Task: estimate the HSE result for HgAl2Te4 (space group I-4).
Answer: calculated E_gap 2.0 eV